Calculated properties

Q: What does HSEsol give for Al₃CuAg₄(110) (P2/m) (slab thickness = 4.9 Å) (remark: doubtful: it includes the strain energy of another functional's geometry)?
A: The surface formation energy is 0.88 J/m^2.

Q: What does PET-OMat-S (machine-learned potential) give for NiPd₂RuGe₂(100) (P4₂/nmc) (slab thickness = 7.3 Å)?
A: The surface formation energy is 1.42 J/m^2.

Task: estimate the MEAM (force field) result for Co(0001) (P6/mmm) (slab thickness = 3.2 Å).
Answer: surface formation energy 1.85 J/m^2
Experimentally, Co (phase not stated) has a mean surface energy of 2.282 J/m² (high temperature, printed temperature unit doubtful).

Q: What does r2SCAN+SOC give for AuLuSi(112̄0) (P6̄m2) (slab thickness = 8.5 Å) (remark: doubtful: it includes the strain energy of another functional's geometry)?
A: The surface formation energy is 1.59 J/m^2.

Q: What does BEEF-vdW give for Ga₅Co₂La(010) (Immm) (slab thickness = 6.8 Å) (remark: doubtful: it includes the strain energy of another functional's geometry)?
A: The surface formation energy is 1.18 J/m^2.

Q: What does HSE give for RuMo₅Nb₆(001) (Immm) (slab thickness = 6.8 Å) (remark: doubtful: it includes the strain energy of another functional's geometry)?
A: The surface formation energy is 3.18 J/m^2.

Q: What does PET-OMat-S (machine-learned potential) give for HgSn₂S₃(100) (I4/mmm) (slab thickness = 5.9 Å)?
A: The surface formation energy is 0.41 J/m^2.

Q: What does SevenNet-l3i5 (machine-learned potential) give for FeHfP(100) (Pnma) (slab thickness = 12.4 Å)?
A: The surface formation energy is 1.86 J/m^2.

Task: estimate the N12 result for the (100) surface of Tl2HSBr (P21/m) (6.0 Å film) (remark: doubtful: it includes the strain energy of another functional's geometry).
Answer: surface formation energy 0.01 J/m^2

Q: What does SCAN+rVV10 give for Cu₄Rh₃(110) (I4/mmm) (slab thickness = 9.4 Å) (remark: doubtful: it includes the strain energy of another functional's geometry)?
A: The surface formation energy is 2.48 J/m^2.

Task: estimate the HSE result for Zn₆RuCa₂(0001) (P3̄m1) (slab thickness = 17.4 Å) (remark: doubtful: it includes the strain energy of another functional's geometry).
Answer: surface formation energy 0.72 J/m^2

Q: What does GGA-PBEsol give for the (11-20) surface of CrMo2CN2 (P-6m2) (5.6 Å film)?
A: The surface formation energy is 2.92 J/m^2.

Q: What does MACE-MPA-0 (machine-learned potential) give for Sr₂O₅I(001) (C2) (slab thickness = 5.6 Å)?
A: The surface formation energy is 0.54 J/m^2.

Task: estimate the r2SCAN+rVV10 result for the (11-20) surface of CoAuIn3 (P3m1) (9.0 Å film).
Answer: surface formation energy 1.10 J/m^2

Q: What does r²SCAN give for NbSiC₂(100) (Pmn2₁) (slab thickness = 9.5 Å)?
A: The surface formation energy is 1.92 J/m^2.

Q: What does GGA-PBEsol give for AlCo₂(100) (Cmmm) (slab thickness = 6.0 Å)?
A: The surface formation energy is 2.40 J/m^2.

Task: estimate the GGA-PBEsol result for AlSr₂O₄(001) (I4/mmm) (slab thickness = 12.4 Å).
Answer: surface formation energy 0.63 J/m^2

Task: estimate the r2SCAN+SOC result for AlGa₃Ba(100) (I4mm) (slab thickness = 13.6 Å).
Answer: surface formation energy 0.77 J/m^2

Task: estimate the PET-OMat-S (machine-learned potential) result for Ti₂Se₃(010) (P2₁/m) (slab thickness = 8.8 Å).
Answer: surface formation energy 0.61 J/m^2

Q: What does r²SCAN give for Ga₂Au₃Y(100) (C2/m) (slab thickness = 22.9 Å)?
A: The surface formation energy is 1.09 J/m^2.

Q: What does SOGGA give for ScCsS₂(112̄0) (P6₃/mmc) (slab thickness = 7.7 Å) (remark: doubtful: it includes the strain energy of another functional's geometry)?
A: The surface formation energy is 0.43 J/m^2.

Task: estimate the GGA-PBEsol result for CuZr₂Hf(110) (P4/mmm) (slab thickness = 8.9 Å).
Answer: surface formation energy 1.85 J/m^2

Task: estimate the HSE result for Cu₂Ni₂Ru(101̄1) (R3̄m) (slab thickness = 8.8 Å) (remark: doubtful: it includes the strain energy of another functional's geometry).
Answer: surface formation energy 2.19 J/m^2

Q: What does mBEEF give for AlV₂C(112̄0) (R3m) (slab thickness = 8.6 Å) (remark: doubtful: it includes the strain energy of another functional's geometry)?
A: The surface formation energy is 2.86 J/m^2.

Task: estimate the GGA-PBEsol result for inverse Heusler GaCoMn₂(110) (slab thickness = 4.0 Å).
Answer: surface formation energy 2.45 J/m^2

Q: What does HSE give for Pd₃RhAs₈(0001) (R3̄) (slab thickness = 6.9 Å) (remark: doubtful: it includes the strain energy of another functional's geometry)?
A: The surface formation energy is 1.32 J/m^2.

Q: What does MACE-MPA-0 (machine-learned potential) give for Bi₂ZnO₆(112̄0) (P3̄1m) (slab thickness = 8.2 Å)?
A: The surface formation energy is 0.58 J/m^2.

Task: estimate the r2SCAN+SOC result for Rh₃V₂(110) (Immm) (slab thickness = 4.3 Å).
Answer: surface formation energy 2.15 J/m^2

Task: estimate the PET-OMat-S (machine-learned potential) result for Cu₂Ag₃Co(112̄0) (P3m1) (slab thickness = 5.4 Å).
Answer: surface formation energy 1.03 J/m^2

Task: estimate the HSE result for Nb₃B₄(100) (Immm) (slab thickness = 6.3 Å) (remark: doubtful: it includes the strain energy of another functional's geometry).
Answer: surface formation energy 3.53 J/m^2

Task: estimate the HSEsol result for Ni₂PdPtFe₆(110) (P4mm) (slab thickness = 7.5 Å) (remark: doubtful: it includes the strain energy of another functional's geometry).
Answer: surface formation energy 2.23 J/m^2

Task: estimate the HSE result for the (110) surface of FePd2Zn (P4/mmm) (5.9 Å film) (remark: doubtful: it includes the strain energy of another functional's geometry).
Answer: surface formation energy 1.35 J/m^2